With PBE0, we obtain for HfZrSi2O8 [Cmm2] (on the lattice of HfZrTi2O8) a calculated lowest direct band-gap energy E<sub>dir</sub> of 5.093 eV.

Calculations on Lu<sub>2</sub>O<sub>3</sub> [Ia-3] with PBE0 yield a calculated lowest direct band-gap energy E<sub>dir</sub> of 6.128 eV. Experimentally, it has a band gap of 5.8 eV (cubic).

Calculations on cubic BaTiO<sub>3</sub> (Pmmm initial structure) with HSE yield a calculated lowest direct band-gap energy E<sub>dir</sub> of 3.136 eV. Measurements on it find a band gap of 3.41 eV (thermal gap from high-temperature equilibrium conductivity (above 600 C), conductivity minimum vs PO2).

Calculations on ordered Ge<sub>1.5</sub>Sn<sub>1.5</sub>N<sub>4</sub> [Pm] with PBE0@PBE yield a calculated lowest direct band-gap energy E<sub>dir</sub> of 2.679 eV.

With HSE03, we obtain for YAlP2 [P3m1] a calculated lowest direct band-gap energy E<sub>dir</sub> of 2.227 eV.

With GGA-PBEsol, we obtain for YScAl<sub>2</sub>O<sub>6</sub> [P-3m1] ((10-10) biaxial strain, ε = +1.2%) a calculated lowest direct band-gap energy E<sub>dir</sub> of 4.072 eV.

With r²SCAN, we obtain for Mg2SnGeO6 [R3] a calculated lowest direct band-gap energy E<sub>dir</sub> of 3.508 eV.

Calculations on wurtzite ZnO [P63mc] with DFT-LDA yield a calculated lowest direct band-gap energy E<sub>dir</sub> of 1.055 eV. Measurements on it find a band gap of 3.35 eV (hexagonal).

With GW (G0W0@PBE), we obtain for CaTiO<sub>3</sub> [Pm-3m] (lattice fixed to that of SrTiO<sub>3</sub>) a calculated lowest direct band-gap energy E<sub>dir</sub> of 3.818 eV. Experimentally, unstrained CaTiO3 (orthorhombic perovskite, Pnma) has a smallest direct gap of 3.5 eV (Gamma-Gamma, approximate).

Calculations on NaLiO [P6<sub>3</sub>/mmc] with HSE06@PBE yield a calculated lowest direct band-gap energy E<sub>dir</sub> of 4.467 eV.

Calculations on SnSiO4 [Pmmm] (at 20 GPa) with GW (G0W0@PBE) yield a calculated lowest direct band-gap energy E<sub>dir</sub> of 4.913 eV.

With r²SCAN0+D4, we obtain for Ga4Al2P5As [Pmm2] a calculated lowest direct band-gap energy E<sub>dir</sub> of 3.083 eV.